## cubic perovskite O3SrTi
DFT (PBEsol) results
lowest optical phonon frequency at Γ (imaginary shown as negative): -69.96 cm^-1
average electronic part of the relative permittivity: 6.378
experiment: electronic permittivity 6.2 (from n squared)

## trigonal CNbSiSn (#156)
PET-MAD-S 1.6 (machine-learned potential) results
lowest optical phonon frequency at Γ (imaginary shown as negative): 64.74 cm^-1

## monoclinic Ag3Au3Sn2 (#6)
PET-OMat-S (machine-learned potential) results
lowest optical phonon frequency at Γ (imaginary shown as negative): 24.42 cm^-1

## hexagonal AlCu (#187), uniaxial ε_[1-100] = +2%, ε⊥ = 0
DFT (PBEsol) results
lowest optical phonon frequency at Γ (imaginary shown as negative): 180.3 cm^-1

## orthorhombic Ge4PbSi3 (#38)
DFT (PBE) results
lowest optical phonon frequency at Γ (imaginary shown as negative): 22.59 cm^-1

## orthorhombic HfO4Si (#65)
optB88-vdW results
lowest optical phonon frequency at Γ (imaginary shown as negative): 134.9 cm^-1

## hexagonal AgNSn (#186)
SevenNet-0 (machine-learned potential) results
lowest optical phonon frequency at Γ (imaginary shown as negative): -41.77 cm^-1

## trigonal CCdSSi (#156), -1% strain applied along the [0001] axis
DFT (PBE) results
lowest optical phonon frequency at Γ (imaginary shown as negative): 80.60 cm^-1

## LiBiO3 (R-3), on the lattice of LiNbO3
DFT (PBEsol) results
lowest optical phonon frequency at Γ (imaginary shown as negative): 95.35 cm^-1

## trigonal HfTe2 (#164), under biaxial strain of +2% in the (0001) plane, other dimensions fixed
PBE+D3(BJ) results
lowest optical phonon frequency at Γ (imaginary shown as negative): 95.98 cm^-1

## trigonal Cd2PbSSe2 (#164), (0001) in-plane biaxial strain of +3.6%
WC results
lowest optical phonon frequency at Γ (imaginary shown as negative): 31.41 cm^-1

## GeSi9 (I-4)
DFT (PBEsol) results
lowest optical phonon frequency at Γ (imaginary shown as negative): 146.5 cm^-1

## orthorhombic BrCsGeI2 (#47)
DFT (PBE) results
lowest optical phonon frequency at Γ (imaginary shown as negative): -102.7 cm^-1

## hexagonal C2SiTi (#186), +1.5% strain applied along the [0001] axis
DFT (PBE) results
lowest optical phonon frequency at Γ (imaginary shown as negative): 77.20 cm^-1

## FeSi2 (P4/mmm), +1.5% uniaxial strain along [100], other dimensions held
DFT (PBE) results
remark: doubtful: differences from other cells or methods may come from unequal k-meshes, smearings or other settings
lowest optical phonon frequency at Γ (imaginary shown as negative): 217.2 cm^-1

## hexagonal Co3P2Zr (#191)
PET-OMat-S (machine-learned potential) results
lowest optical phonon frequency at Γ (imaginary shown as negative): 81.09 cm^-1

## tetragonal O2SeTe (#123)
PET-OMat-S (machine-learned potential) results
lowest optical phonon frequency at Γ (imaginary shown as negative): -163.7 cm^-1

## cubic CuLi2Sb (#216)
WC results
lowest optical phonon frequency at Γ (imaginary shown as negative): 138.6 cm^-1

## PbZrO3 (P4mm)
DFT (PBEsol) results
lowest optical phonon frequency at Γ (imaginary shown as negative): -57.06 cm^-1
average electronic part of the relative permittivity: 6.200
directionally averaged long-wavelength refractive index: 2.490
birefringence (ne − no): -0.073
experiment: PbZrO3 (Pbam): electronic permittivity 4.8, refractive index 2.18 (at 589 nm, middle principal value)

## cubic AuNi2Sn (#225)
MACE-MPA-0 (machine-learned potential) results
lowest optical phonon frequency at Γ (imaginary shown as negative): 115.6 cm^-1

## WC-type NbN (P-6m2), -0.75% biaxial strain in the (11-20) plane
SevenNet-l3i5 (machine-learned potential) results
lowest optical phonon frequency at Γ (imaginary shown as negative): 441.0 cm^-1

## monoclinic MoNi2Si4Ti (#10)
MACE-MPA-0 (machine-learned potential) results
lowest optical phonon frequency at Γ (imaginary shown as negative): 97.62 cm^-1

## trigonal Al3As2Sb (#156), uniaxial ε_[0001] = +1.5%, ε⊥ = 0
DFT (PBEsol) results
lowest optical phonon frequency at Γ (imaginary shown as negative): 51.96 cm^-1

## orthorhombic C5Si4Ta (#44)
PET-MAD-S 1.6 (machine-learned potential) results
lowest optical phonon frequency at Γ (imaginary shown as negative): 139.1 cm^-1